amorphous In-Zn oxide (In:Zn = 1:5), Zn atom (bonded to 4 O; 2.54 Å from the defect) at interstitial H (charge -1; as a hydroxyl; nearest metals Zn at 2.4 Å, Zn at 2.5 Å, Zn at 2.7 Å, Zn at 2.8 Å and In at 2.8 Å) by r2SCAN (remark: not checked against measurements; a learned potential made the glass; it may ionize in a larger cell; metals trap two of the electrons, and in HSE06 such forms are almost never as stable as charge +1; includes a lasting rearrangement of the glass; without the cell's charged background, about 0.2 eV higher per unit of positive charge; with the core hole its sign may differ) -> initial-state Zn 1s binding-energy shift (relative to its element's mean in the defect-free film) 0.29 eV, initial-state Zn 1s binding-energy shift (relative to the same atom without the defect) 0.15 eV
amorphous Ga-Zn oxide (Ga:Zn = 1:5), Zn atom (bonded to 5 O; to 4 O without the defect; 2.35 Å from the defect) at interstitial H (charge -1; as a hydroxyl; nearest metals Zn at 2.3 Å, Zn at 2.3 Å, Zn at 2.4 Å, Zn at 2.4 Å and Zn at 2.5 Å) by r2SCAN (remark: not checked against measurements; a learned potential made the glass; it may ionize in a larger cell; metals trap two of the electrons, and in HSE06 such forms are almost never as stable as charge +1; includes a lasting rearrangement of the glass; without the cell's charged background, about 0.2 eV higher per unit of positive charge; with the core hole its sign may differ) -> initial-state Zn 1s binding-energy shift (relative to its element's mean in the defect-free film) -0.34 eV, initial-state Zn 1s binding-energy shift (relative to the same atom without the defect) -0.60 eV
non-crystalline In-Zn oxide of metal composition In:Zn = 1:2, Zn atom (bonded to 5 O; 3.22 Å from the defect) at an O vacancy (charge 0; the missing O was bonded to 2 In and 2 Zn; nearest metals In at 1.7 Å, Zn at 2.1 Å, Zn at 2.4 Å, In at 2.6 Å and Zn at 3.2 Å) by r2SCAN (remark: not checked against measurements; a learned potential made the glass; it may ionize in a larger cell; with the core hole its sign may differ) -> initial-state Zn 1s binding-energy shift (relative to its element's mean in the defect-free film) 0.09 eV, initial-state Zn 1s binding-energy shift (relative to the same atom without the defect) 0.07 eV
non-crystalline Ga-Zn oxide of metal composition Ga:Zn = 2:1, Zn atom (bonded to 5 O; to 6 O without the defect; 3.60 Å from the defect) at an O vacancy holding one H (charge +1; as H on metal; the missing O was bonded to 3 Ga; nearest metals Ga at 1.7 Å, Ga at 2.1 Å, Ga at 3.0 Å, Ga at 3.0 Å and Zn at 3.1 Å) by r2SCAN (remark: not checked against measurements; a learned potential made the glass; without the cell's charged background, about 0.2 eV higher per unit of positive charge; with the core hole its sign may differ) -> initial-state Zn 1s binding-energy shift (relative to its element's mean in the defect-free film) 0.01 eV, initial-state Zn 1s binding-energy shift (relative to the same atom without the defect) -0.02 eV
non-crystalline Ga-Zn oxide of metal composition Ga:Zn = 1:1, Zn atom (bonded to 4 O; 3.92 Å from the defect) at an O vacancy holding one H (charge -1; as H on metal; the missing O was bonded to 1 Ga and 3 Zn; nearest metals Zn at 1.7 Å, Zn at 1.9 Å, Ga at 2.2 Å, Zn at 2.6 Å and Ga at 3.2 Å) by r2SCAN (remark: not checked against measurements; a learned potential made the glass; metals trap two of the electrons; without the cell's charged background, about 0.2 eV higher per unit of positive charge; with the core hole its sign may differ) -> initial-state Zn 1s binding-energy shift (relative to its element's mean in the defect-free film) 0.60 eV, initial-state Zn 1s binding-energy shift (relative to the same atom without the defect) 0.43 eV
amorphous In-Ga-Zn oxide (In:Ga:Zn = 1:3:6), Zn atom (bonded to 4 O; to 5 O without the defect; 2.58 Å from the defect) at an O vacancy with one H 4.0 Å away (charge -1; as H on metal; the missing O was bonded to 2 Ga and 2 Zn; the metals nearest to the vacant site are Ga at 1.3 Å, Zn at 1.8 Å, Zn at 2.0 Å, Zn at 3.1 Å and Ga at 3.6 Å) by r2SCAN (remark: not checked against measurements; a learned potential made the glass; metals trap two of the electrons, and in HSE06 such forms are almost never as stable as charge +1; includes a lasting rearrangement of the glass; without the cell's charged background, about 0.2 eV higher per unit of positive charge; with the core hole its sign may differ) -> initial-state Zn 1s binding-energy shift (relative to its element's mean in the defect-free film) 0.08 eV, initial-state Zn 1s binding-energy shift (relative to the same atom without the defect) 0.43 eV
amorphous In-Zn oxide (In:Zn = 1:3), Zn atom (bonded to 4 O; to 5 O without the defect; 1.95 Å from the defect) at an O vacancy (charge +2; the missing O was bonded to 4 Zn; nearest metals Zn at 1.8 Å, Zn at 1.9 Å, Zn at 2.0 Å, Zn at 2.1 Å and Zn at 3.0 Å) by r2SCAN (remark: not checked against measurements; a learned potential made the glass; without the cell's charged background, about 0.2 eV higher per unit of positive charge; with the core hole its sign may differ) -> initial-state Zn 1s binding-energy shift (relative to its element's mean in the defect-free film) 0.17 eV, initial-state Zn 1s binding-energy shift (relative to the same atom without the defect) 0.15 eV
a-InGaZnO (In:Ga:Zn = 2:1:2), Zn atom (bonded to 4 O; to 5 O without the defect; 3.62 Å from the defect) at an O vacancy (charge +2; the missing O was bonded to 2 In and 1 Zn; nearest metals In at 1.7 Å, In at 2.4 Å, Zn at 2.8 Å, Ga at 3.1 Å and Zn at 3.5 Å) by r2SCAN (remark: not checked against measurements; a learned potential made the glass; without the cell's charged background, about 0.2 eV higher per unit of positive charge; with the core hole its sign may differ) -> initial-state Zn 1s binding-energy shift (relative to its element's mean in the defect-free film) 0.38 eV, initial-state Zn 1s binding-energy shift (relative to the same atom without the defect) 0.07 eV